Computed values

the first transition state in the aqueous cleavage of the Hf-O bond of Hf(OH)3-OTi(OH)3 (a cluster model of doped or mixed HfO2) by HCl (3 further explicit waters, etchant at 1 mol/L, its parts already together, a path on which the metal first binds the new group; at this point: Hf-Cl forms) was studied in ωB97M-V/SMD//B3LYP-D4, where its Hf-O Wiberg bond order (bond to the leaving group) equals 0.50.